one-shot HSE06 on r2SCAN+rVV10 orbitals and geometries run on vacuum-separated ZrO2 (-111) slab containing 5 cation layers and constructed from the monoclinic structure (space group P21/c), adsorbate density 5 H2O/44 Å² on each face (remark: this method missed its lab check; some molecules are loosely bound and turn easily; sensitive to the arrangement of H; the k-mesh can miss a band edge) finished: mean bulk-based ionization potential (IP) of the top and bottom surfaces = 6.49 eV
HSE06 run on hexagonal La2O3 (P-3m1, no. 164), substitutional vanadium on the La site, energetically preferred configuration in each charge state (remark: the supercell may bias an open shell's anisotropy; not checked against measurements) finished: (+1/0) charge transition level above the VBM at -1.5% hydrostatic volume change = 2.989 eV, (+1/0) charge transition level above the VBM at +1.5% hydrostatic volume change = 3.060 eV, Fermi level above EV at which the stable charge state changes between +1 and 0, with -2% biaxial strain in the (001) plane = 3.026 eV, Fermi level above EV at which the stable charge state changes between +1 and 0, with +2% biaxial strain in the (001) plane = 2.952 eV, (+1/0) charge transition level above the VBM at -1% strain under uniaxial stress along [100], most favorable defect orientation = 2.998 eV, (+1/0) charge transition level above the VBM at +1% strain under uniaxial stress along [100], most favorable defect orientation = 3.015 eV